At the DD-r2SCAN level, a substitutional Si impurity at the Hf site neighboring a substitutional W impurity at the Hf site in monoclinic HfO2 [P21/c] (total spin moment of 1 μB in the -1 charge state and 2 μB in the -2 charge state, with a metastable structure in the -1 charge state) (remark: may be a broken-symmetry spin state; a lower electronic state was found; the host also self-traps holes; such values missed their lab check) shows a vertical emission energy for radiative hole capture at charge state -2 of 3.83 eV.

According to HISS, Al on Si's site next to Al on Si's site in 4H-SiC [P63mc] (on the hexagonal site of Si and the hexagonal site of Si, net spin 1 μB at charge -1 and 0 μB at charge -2) (remark: the pair isn't bound at some charges; such values missed their lab check) has an Eem for electron capture at q = -1 (vertical, if radiative) of 2.15 eV, an E_opt (vertical), electron photoionization to the conduction band from charge -2 of 3.06 eV, a vertical emission energy for radiative hole capture at charge state -2 of 0.62 eV and an E_abs for hole photoemission to the valence band from q = -1 (vertical) of 1.53 eV.

At the HSE06 level, a substitutional N impurity at the O site neighboring an interstitial H atom in bixbyite In2O3 [Ia-3] (total spin moment of 1 μB in the +1 charge state and 0 μB in the 0 charge state, with a metastable structure in the +1 charge state) (remark: one charge is never the lowest (negative U); the host also self-traps holes; such energies were too low in their lab check) shows a vertical emission energy for radiative hole capture at charge state 0 of 0.07 eV and an E_abs for hole photoemission to the valence band from q = +1 (vertical) of 1.77 eV.